Calculated properties

Q: What does r2SCAN molecular dynamics give for the recoil ejection of Si(CH3) from the surface of a-SiO2 with surface Si–CH3 groups (4.1 nm⁻²) (one run with Si(CH3) recoiling as a unit at an initial 30.63 eV along the outward normal, bound to the surface by 3 Si–O bonds, its Si starting 2.25 Å below the uppermost atom, 1.45 nm² supercell at 0 K) (remark: a learned potential made the glass)?
A: The angle of its flight from the normal (as the SiO comes clear) is 50 degrees, the kinetic energy of its lateral motion (as the SiO comes clear) is 0.69 eV, the kinetic energy of its rotation and vibration (as the SiO comes clear) is 1.10 eV, the kinetic energy of the slab (as the SiO comes clear) is 2.93 eV and the largest displacement in the slab (as the SiO comes clear) is 2.01 Å.